At the r2SCAN+rVV10 level, NiAlSi2 (space group R-3m) shows a formation energy of -0.38 eV per atom. At the DFT-r2SCAN level, orthorhombic Co4Ga5Ni2Pa3 (space group No. 71) shows a formation energy of -0.31 eV per atom. According to r2SCAN+rVV10, monoclinic ordered BaGe0.5Si0.5O3 (space group No. 8) has a formation energy of -2.89 eV per atom. According to r2SCAN+rVV10, Ba2BiNbO6 (space group R-3) has a formation energy of -2.76 eV per atom. At the r2SCAN+rVV10 level, monoclinic Br6Hg3Se2Zr (space group No. 15) shows a formation energy of -0.92 eV per atom. At the DFT-r2SCAN level, HgCd2PoSe2 (space group Imm2) shows a formation energy of -0.48 eV per atom. According to DFT-r2SCAN, Ba3W6P7 (space group Amm2) has a formation energy of -0.56 eV per atom. At the r2SCAN+rVV10 level, SrPdP (space group P63/mmc) shows a formation energy of -1.11 eV per atom. At the DFT-r2SCAN level, orthorhombic Cd3Cs2Te4 (space group No. 72) shows a formation energy of -0.89 eV per atom. At the r2SCAN+rVV10 level, TaOCl2 (space group C2/m) shows a formation energy of -2.16 eV per atom. In experiments on TaOCl2 (phase not stated), the formation enthalpy is -188 kcal/mol (298 K). At the DFT-r2SCAN level, rhombohedral DyFO shows a formation energy of -4.25 eV per atom. At the r2SCAN+rVV10 level, MgPd2In2 (space group P-3m1) shows a formation energy of -0.60 eV per atom. According to r2SCAN+D4, monoclinic AuSbTe (space group No. 12) has a formation energy of -0.10 eV per atom. At the DFT-r2SCAN level, orthorhombic GeScSi (space group No. 63) shows a formation energy of -0.55 eV per atom. According to DFT-r2SCAN, cubic BiKTl2 (space group No. 225) has a formation energy of -0.25 eV per atom. At the DFT-r2SCAN level, ThCoH6 (space group R-3m) shows a formation energy of -0.40 eV per atom. According to DFT-HSE06, CuGa2PSe2 (space group I-4m2) has a formation energy of -0.59 eV per atom. At the DFT-r2SCAN level, KCa(CO3)F (space group P-6m2) shows a formation energy of -2.62 eV per atom. At the DFT-r2SCAN level, Cs2GeP2O7 (space group Pba2) shows a formation energy of -2.22 eV per atom. According to r2SCAN+rVV10, Ba2BiSbI2 (space group P-4m2) has a formation energy of -1.51 eV per atom. At the DFT-r2SCAN level, monoclinic CsHO4W (space group No. 4) shows a formation energy of -2.01 eV per atom. At the r2SCAN+rVV10 level, orthorhombic Br3RbSn (space group No. 62) shows a formation energy of -1.31 eV per atom. According to optB86b-vdW, tetragonal Bi2OS2 (space group No. 129) has a formation energy of -0.76 eV per atom. According to DFT-PBE, rhombohedral OPb (space group No. 148) has a formation energy of -1.03 eV per atom. In the lab, OPb (litharge, P4/nmm) shows a formation enthalpy of -219 kJ/mol (298 K).